When VO(PO4) in C2/c is calculated with r2SCAN+SOC, the valence spin splitting is 0.00 meV, the valence spin splitting coefficient α is 0.00 eV Å, the conduction spin splitting is 0.00 meV and the conduction spin splitting coefficient α is 0.00 eV Å.

We ran r2SCAN+SOC on C17H19Co in P21, monoclinic and found that its valence spin splitting is 3 meV and its conduction spin splitting is 2 meV.